Q: What does r2SCAN ΔSCF give for an O atom (of a hydroxyl; neighbours Zn at 2.03 Å (which has 3 O), In at 2.26 Å (5 O), In at 2.27 Å (6 O); H at 0.987 Å; 0.99 Å from the defect) at an O vacancy holding two H (charge +2; as one H on metal and a hydroxyl; the missing O was bonded to 3 In and 1 Zn; nearest metals In at 1.8 Å, Zn at 2.0 Å, In at 2.4 Å, In at 2.6 Å and Ga at 3.5 Å) in amorphous InGaZnO4 (remark: a learned potential made the glass; includes a lasting rearrangement of the glass; without the cell's charged background, about 0.2 eV higher per unit of positive charge)?
A: The O 1s binding energy relative to the average for oxygen in the defect-free film is 1.92 eV.